Computed values

With r²SCAN, we obtain for an O atom (neighbours Zn at 1.99 Å (which has 3 O), Zn at 2.03 Å (4 O), Zn at 2.06 Å (4 O), In at 2.24 Å (6 O); 2.49 Å from the defect) with the most spin in its sphere at interstitial H (charge 0; as H on metal; nearest metals Zn at 1.7 Å, Zn at 1.7 Å, In at 2.8 Å, Zn at 3.0 Å and In at 3.0 Å) in amorphous In-Zn oxide (In:Zn = 1:5) (remark: a learned potential made the glass; the structure isn't a minimum in HSE06; this form is never the stable one in HSE06) a N_s↑ − N_s↓ in the atom's PAW sphere of 0.003 electrons and a p-projected spin density integrated over the atomic PAW sphere of 0.168 electrons.
With r²SCAN, we obtain for a Ga atom (neighbours O at 1.83, 1.85, 1.85 and 1.86 Å; nearest metal Zn at 3.05 Å; 4.88 Å from the defect) at an O vacancy (charge +1; the missing O was bonded to 3 Ga; nearest metals Ga at 1.8 Å, Ga at 2.0 Å, Ga at 2.1 Å, Zn at 3.3 Å and Zn at 3.6 Å) in amorphous Ga-Zn oxide (Ga:Zn = 1:1) (remark: a learned potential made the glass; this form is never the stable one in HSE06) a N_s↑ − N_s↓ in the atom's PAW sphere of 0.003 electrons, a p-projected spin density integrated over the atomic PAW sphere of 0.003 electrons and a d contribution to the atomic spin moment inside the PAW sphere of 0.002 electrons.